Calculated properties

DFT (r2SCAN) run on LaMg6Ge2 (P4/mmm), (102) surface finished: surface energy = 0.8 J/m2
r2SCAN+rVV10 run on CHf6O (P-31c, No. 163) finished: density = 13.03 g/cm³, energy above competing phases = 44 meV/atom, cohesive energy = 7.35 eV/atom, states at Fermi level = 0.22 per eV per atom
BEEF-vdW, on RPBE's structures run on Fe3Ge (Pm-3m), (111) surface finished: adsorption energy of H by BEEF-vdW = -0.62 eV, adsorption energy of O by BEEF-vdW = -0.37 eV, adsorption energy of H less that of O by BEEF-vdW = -0.25 eV
DFT (r2SCAN) run on Zr3Mn2Ni4 (P-1) finished: shear modulus = 82 GPa, Young's modulus = 206 GPa
DFT (r2SCAN) run on 1:2 ordered perovskite Ba3Nb2NiO9, (01-12) facet finished: adsorption energy of H2O on a metal or metalloid ion = -0.97 eV, adsorption energy of CO on a metal or metalloid ion = -0.27 eV, adsorption energy of CO on a metal or metalloid ion less that of H2O = 0.70 eV
DFT (r2SCAN) run on GaMgO4Sc (R3m, No. 160) finished: energy of formation = -2.9 eV/atom
r2SCAN+rVV10 run on Nd4Te3Tl (I4/mmm, No. 139) finished: bulk modulus = 61 GPa
DFT (r2SCAN) run on Pr2Pt6Ga (C2/m) finished: density = 14.85 g/cm³, energy above competing phases = -1 meV/atom, states at Fermi level = 0.42 per eV per atom
DFT (r2SCAN) run on B2Mo2Os (Pnnm, No. 58), (0 3 1) facet finished: work function = 4.9 eV
DFT (r2SCAN) run on Tl2TiO3 (Pnma), (011) surface (remark: perhaps lowered by a distortion) finished: surface energy = 0.3 J/m2
DFT (r2SCAN) run on Ba5Ga5Sn (P-6m2, No. 187) finished: energy of formation = -0.6 eV/atom
DD-RSH-CAM run on CdZn3Te4 (P-43m) finished: calculated band gap by DD-RSH-CAM = 2.50 eV
DFT (r2SCAN) run on C2Nb3 (Fddd, No. 70), (0 1 0) facet finished: surface energy = 2.2 J/m2
DFT (r2SCAN) run on As4CdGeIn2 (I-42m, No. 121) finished: bulk modulus = 59 GPa
r2SCAN+rVV10 run on CuGaSr (P213, No. 198) finished: shear modulus = 18 GPa, Young's modulus = 49 GPa
r2SCAN+rVV10 run on GaSn2Bi (I-42d) finished: mean energy of a set of vacancies = 1.28 eV
DFT (r2SCAN) run on Nb4O32PdSr23 (Cm, No. 8), (0 1 0) facet finished: surface energy = 0.7 J/m2
DFT (r2SCAN) run on spinel Lu2MgSe4, (3 1 0) facet finished: surface energy = 0.7 J/m2
DFT (r2SCAN) run on Cu2S2Se2SiZn (P1, No. 1) finished: energy of formation = -0.6 eV/atom
r2SCAN+rVV10 run on In6Te7 (P21/m, No. 11), (0 0 1) facet finished: surface energy = 0.3 J/m2
DFT (r2SCAN) run on C15 CaPd2 (Fd-3m), (331) surface finished: surface energy = 1.2 J/m2
learned potential, on a structure that it relaxed and DFT didn't run on BaNi3Si2 (P63/mmc, No. 194), (0001) facet finished: adsorption energy of CO by a learned potential, on a structure that it relaxed and DFT didn't = -1.01 eV
hybrid DFT (HSE06) run on monoclinic NiP2 finished: calculated band gap = 1.1 eV; vs experimental value: optical gap = 0.73 eV (300 K, direct)
DFT (r2SCAN) run on HfN4Sc5 (C2/m, No. 12), (0 0 1) facet finished: surface energy = 1.8 J/m2
BEEF-vdW, on RPBE's structures run on Sr2Cu3O5 (Cmmm), (010) surface, slab: large finished: adsorption energy of O by BEEF-vdW = 1.82 eV
r2SCAN+U+rVV10 run on Na3NbO4 (Pmn21, No. 31), spin-restricted finished: density = 3.26 g/cm³; vs experimental value: Na3NbO4 (cubic): density = 3.83 g/cm³
r2SCAN+rVV10 run on Hg2CdTe2Se (Imm2), (130) surface finished: surface energy = 0.3 J/m2
DFT (PBEsol) run on AlRh5Ti2 (Pbam, No. 55) finished: density = 9.63 g/cm³, energy above competing phases = -35 meV/atom, states at Fermi level = 0.56 per eV per atom
HSEsol run on Ag2ZnSnTe3S (Cm) finished: net moment = 0.0 μB/atom
HSE06+D3 run on Ge2SSb2Te4 (P-3m1, No. 164) finished: volume = 27 Å³/atom
HSE06+D3 run on Mn(NO3)2 (Pa-3) finished: calculated least direct gap = 4.52 eV, density = 2.65 g/cm³, energy above competing phases = -62 meV/atom; vs experimental value: Mn(NO3)2 (orthorhombic): density = 2.2 g/cm³ (298 K)
DFT (r2SCAN) run on ThPdAl (P-62m) finished: shear modulus = 42 GPa, Young's modulus = 112 GPa